Simulation summary

zinc-blende GaAs, hydrogen interstitial defect next to an arsenic antisite on the gallium site, charge -1, C3v symmetry, local vibrational mode: the highest of 2, mainly a stretch of As-H by PBEsol at r²SCAN's lattice -> harmonic frequency calculated in the 64-atom host supercell with one k-point 1699 cm-1
low-cristobalite SiO2(101) (single-silanol coverage: 4.9 nm⁻²), band of the antisymmetric deformation of CH3 bonded to O (6 modes per cell) at the reacting site before the step O-Hf(OMe)3* + H2S → O-Hf(OMe)2(SH)* + MeOH (earlier: Hf(OMe)4 monomer binds at O-H and loses OMe as MeOH), supercell cross-section 1.6 nm² by r²SCAN+rVV10 (remark: such values missed their lab check in r2SCAN+rVV10) -> intensity-weighted mean harmonic frequency 1487 cm-1, harmonic wavenumber with deuterium substituted for hydrogen 1072 cm-1
m-HfO2, sulfur-for-oxygen substitution next to a barium-for-hafnium substitution, charge +4, at a 3-fold site of O, C1 symmetry, local vibrational mode: the 2nd highest of 3, mainly a stretch of O-S by RPBE at r²SCAN's lattice (remark: its lab check passed, but had no case like this) -> mode frequency (harmonic) 896 cm-1
(2×2)-O/Ru(0001), 0.25 ML in hcp hollow sites, band of the in-plane vibration of H bonded to three Ru (the higher in wavenumber of 2 such; one mode per cell) at the reacting site after the step MeOH → OMe* + H* (MeOH dissociates at a bond to H), supercell cross-section 1.0 nm² by r²SCAN+rVV10 (remark: such values missed their lab check in r2SCAN+rVV10; the product may have lower forms) -> harmonic normal-mode frequency 859 cm-1, harmonic wavenumber with deuterium substituted for hydrogen 608 cm-1
zinc-blende SiGe, oxygen interstitial defect next to a fluorine interstitial defect, an ordered alloy, charge +1, Cs symmetry, local vibrational mode: the 3rd highest of 5, mainly a stretch of Ge-O by RPBE at r²SCAN's lattice -> harmonic frequency calculated in the 64-atom host supercell with one k-point 544 cm-1
4H-SiC, magnesium-for-silicon substitution next to a gallium-for-silicon substitution, 4H polytype, charge 0, Cs symmetry, local vibrational mode: the highest of 3, mostly of atoms other than the defect's Mg, in a phonon gap by HSE06 at r²SCAN's lattice (remark: its lab check passed, but had no case like this) -> mode frequency (harmonic) 655 cm-1
In2O3(111) (bixbyite, hydroxylated, 3.4 bridging OH/nm²), band of the skeletal bend at Mo bonded to Cl and three O (mixed with the skeletal bend at In bonded to six O; In-O stretch of O bonded to In and Mo; 2 modes per cell) at the reacting site after the step O-H* + MoO2Cl2 → O-MoO2Cl* + HCl, supercell cross-section 1.8 nm² by PBEsol (remark: such values missed their lab check in r2SCAN+rVV10; noisy force constants; the product may have lower forms) -> intensity-weighted mean harmonic frequency 328 cm-1
bare Ir(111), band of the C-C stretch of CH3 bonded to C (mixed with the antisymmetric deformation of CH3 bonded to C; one mode per cell) at the reacting site after the step Pt(MeCp)Me3 → Pt(MeCp)Me2* + Me*, 1.0 nm² cell by rev-vdW-DF2 (remark: such values missed their lab check in r2SCAN+rVV10; other bonds also changed, which the equation doesn't show; the product may have lower forms) -> harmonic normal-mode frequency 1435 cm-1
AlN(10-10) with 1 ML NH2 atop surface Al and 1 ML H atop surface N (one per site), band of the scissor of NH2 bonded to Al and Hf (one mode per cell) at the reacting site after the step N-H* + N-Hf(NH2)3* → (N)2Hf(NH2)2* + NH3 (earlier: HfCl4 binds at N-H and loses Cl as HCl, then NH3 replaces the grafted group's Cl with NH2, releasing HCl (three times)), supercell cross-section 0.9 nm² by PBEsol (remark: the product may have lower forms) -> harmonic normal-mode frequency 1391 cm-1
β-Si3N4(0001) (NH2: 6.0 nm⁻², NH: 6.0 nm⁻²), band of the antisymmetric N-H stretch of weakly hydrogen-bonded NH2 bonded to Si (2 modes per cell) at the reacting site after the step N-H* + SiPh(OMe)3 → N-SiPh(OMe)2* + MeOH, supercell cross-section 1.5 nm² by r²SCAN+rVV10 (remark: such values missed their lab check in r2SCAN+rVV10; the product may have lower forms) -> intensity-weighted mean harmonic frequency 3588 cm-1, harmonic wavenumber with deuterium substituted for hydrogen 2644 cm-1
amorphous InGaZnO4 with 6.9 OH/nm², band of the skeletal bend at O bonded to Al, C and Ga (mixed with the Al-O stretch of O bonded to Al, C and Ga; one mode per cell) at the reacting site before the step O-AlMe(OiPr)* + H2O → O-Al(OH)(OiPr)* + CH4 (earlier: AlMe2(OiPr) monomer binds at O-H and loses Me as CH4), supercell cross-section 1.2 nm² by PBEsol (remark: such values missed their lab check in r2SCAN+rVV10; one small patch, and a learned potential made the glass) -> harmonic normal-mode frequency 619 cm-1
clean Rh(111) surface, band of the rock of CH3 bonded to Al and Rh (the higher in wavenumber of 2 such; one mode per cell) at the reacting site before the step Cl* + AlMe2* → AlMe2Cl (earlier: AlMe2Cl monomer dissociates at its bond to Cl), supercell cross-section 1.0 nm² by r²SCAN+rVV10 (remark: such values missed their lab check in r2SCAN+rVV10) -> harmonic normal-mode frequency 725 cm-1, harmonic wavenumber with deuterium substituted for hydrogen 546 cm-1
clean W(110) surface, band of the scissor of CH2 bonded to C and S (one mode per cell) at the reacting site after the step EtSH → SEt* + H* (EtSH dissociates at a bond to H), supercell cross-section 1.1 nm² by r²SCAN+rVV10 (remark: such values missed their lab check in r2SCAN+rVV10; the product may have lower forms) -> harmonic normal-mode frequency 1444 cm-1
p(2×2) asymmetric-dimer phase of bare Ge(100), band of the antisymmetric C-H stretch of CH3 bonded to N (the higher in wavenumber of 2 such; 6 modes per cell) at the reacting site after the step Hf(NEtMe)4 → Hf(NEtMe)3* + NEtMe*, supercell cross-section 1.3 nm² by rev-vdW-DF2 (remark: the product may have lower forms) -> intensity-weighted mean harmonic frequency 2963 cm-1
otherwise hydrogen-saturated 2×1 silicon (001) surface, band of the antisymmetric deformation of SiH3 bonded to Si (2 modes per cell) at the reacting site after the step SiH3CH3(g) → SiH3* + CH3* (at the two atoms of one dimer (bare Si and bare Si)), supercell cross-section 2.4 nm² by PBEsol (remark: the product may have lower forms) -> intensity-weighted mean harmonic frequency 887 cm-1
zinc-blende InP in F-43m, Cd on In's site next to Si on In's site, charge 0, Cs symmetry, local vibrational mode: the highest of 8 found about its light atoms, mainly a stretch of P-Si by r2SCAN (remark: further local modes may be missing) -> mode frequency (harmonic) 427 cm-1, harmonic frequency calculated in the 64-atom host supercell with one k-point 430 cm-1, ω_harm (defect ²⁸Si → ³⁰Si) 419 cm-1
A-La2O3, oxygen interstitial next to a germanium-for-lanthanum substitution, charge -1, C1 but nearly Cs symmetry, local vibrational mode: the 3rd highest of 5, mostly of atoms other than the defect's O by RPBE at r²SCAN's lattice (remark: its lab check passed, but had no case like this; the structure may be metastable in r2SCAN; the structure changed as it relaxed) -> mode frequency (harmonic) 621 cm-1
bare Co(0001), band of the bend of NH bonded to C and two Co (mixed with the bend of CH bonded to two C; C-C stretch of CH bonded to two C; the 2nd highest in wavenumber of 3 such; one mode per cell) at the reacting site after the step aniline → NHPh* + H* (aniline dissociates at a bond to H), 0.8 nm² cell by r²SCAN+rVV10 (remark: such values missed their lab check in r2SCAN+rVV10; the product may have lower forms) -> harmonic normal-mode frequency 777 cm-1
diamond (C), carbon interstitial next to a substitutional boron atom, charge 0, C1 but nearly Cs symmetry, local vibrational mode: the highest of 2, mainly a stretch of C-C by HSE06 at r²SCAN's lattice -> mode frequency (harmonic) 2118 cm-1
wurtzite BeO, hydrogen interstitial defect next to the beryllium vacancy, charge -1, Cs symmetry, local vibrational mode: the highest of 3, mainly a stretch of O-H by PBEsol at r²SCAN's lattice -> mode frequency (harmonic) 2978 cm-1
hydroxylated α-Al2O3(0001), with 15.3 bridging OH per nm², gain peak (mostly the O-H stretch of hydrogen-bonded OH bonded to two Al; the higher in wavenumber of 2 such) in the infrared difference spectrum (after less before, reacting groups only, field normal to the surface, 20 cm-1 line width) of the step O-H* + Si(nPr)Cl3 → O-Si(nPr)Cl2* + HCl, 1.4 nm² cell by r²SCAN+rVV10 (remark: such values missed their lab check in r2SCAN+rVV10; the product may have lower forms) -> harmonic normal-mode frequency 3781 cm-1
clean Si0.25Ge0.75(001)-2×1, gain peak (mostly the symmetric B-H stretch of BH2 bonded to Si) in the infrared difference spectrum (after less before, reacting groups only, field normal to the surface, 20 cm-1 line width) of the step BH3(g) → BH2* + H* (at the two atoms of one dimer (bare Si and bare Si)), supercell cross-section 2.5 nm² by r²SCAN+rVV10 (remark: the product may have lower forms) -> harmonic normal-mode frequency 2557 cm-1
MgO in Fm-3m, Li on Mg's site next to N on O's site, charge +3, Cs symmetry, local vibrational mode: the highest of 3 by r2SCAN (remark: its lab check passed, but had no case like this) -> mode frequency (harmonic) 1031 cm-1, localised-mode wavenumber in the harmonic approximation for ¹⁵N rather than ¹⁴N on the defect's N site 1011 cm-1
2H-WS2 in P6_3/mmc, hexagonal, hydrogen interstitial defect next to a molybdenum-for-tungsten substitution, 2H polytype, at the measured lattice, charge +1, Cs symmetry, local vibrational mode: the highest of 5 by PBEsol -> mode frequency (harmonic) 1582 cm-1